1. Mg₂GeSnO₆ in Cc, No. 9, (100)-plane biaxial strain: +1%: PBE (remark: doubtful) hole effective mass (harmonic mean over directions) 5.585 mₑ
2. Be₃ZnS₂Te₂ in R3m, No. 160: r²SCAN computed band-gap energy 2.07 eV
3. ordered Hf₀.₂₅Zr₀.₇₅O₂ in P4̄m2, No. 115: HSE06@PBE computed band-gap energy 6.17 eV
4. Sc₂InGaN₄ in P3m1, No. 156, P3m1-ordered, unlike-pair fraction 10%: PBE formation energy per atom -0.88 eV per atom